Simulation summary

GaGeSbSe4 (I-4m2) / r2SCAN+rVV10 / electronic DOS in a window of about ±0.2 eV centered on the Fermi energy: 0.248 states/eV per atom